DFT results

tetragonal (P42/nmc) Hf0.5Zr0.5O2 with Ga on 6.25% of the cation sites and Ta on 6.25% of the cation sites (stress-free, one quasi-random Hf14Zr14Ga2Ta2O64 cell) was studied in r2SCAN+rVV10, where its average Bader charge per Ga atom equals 2.00 e, its average Bader charge per Hf atom equals 2.73 e, its average Bader charge per Zr atom equals 2.69 e, its average Bader charge per Ta atom equals 3.04 e and its average Bader charge per O atom equals -1.34 e.

Within LC-ωPBE-D3(BJ)/SMD//B3LYP-D4 with no outer waters, the aqueous conversion of [Hf(NH3)(OH)2(H2O)5]²⁺ (dodecahedral, singlet) to [Hf(NH3)(OH)2(H2O)4]²⁺ (pentagonal bipyramidal, singlet) (balanced by liquid water) (remark: not checked against measurements) is found to have a standard Gibbs free energy change at 25 °C of -20.8 kJ/mol.

The Ba_Hf–C_O pair in monoclinic hafnia (P2_1/c) (charge +2, at a 3-fold site of O, C1 symmetry, local vibrational mode: the highest of 3, mainly a stretch of O-C) was studied in PBEsol at r2SCAN's lattice (remark: its lab check passed, but had no case like this; the structure may be metastable in r2SCAN), where its harmonic frequency ω equals 1314 cm^-1.

Within ωB97M-V//ωB97X-D3(BJ), the gas-phase dissociative electron attachment e⁻ + GeMe3(OMe) → GeMe3 + OCH3⁻ (remark: not checked against measurements) is found to have a thermodynamic energy threshold E_thr at 0 K of 2.51 eV.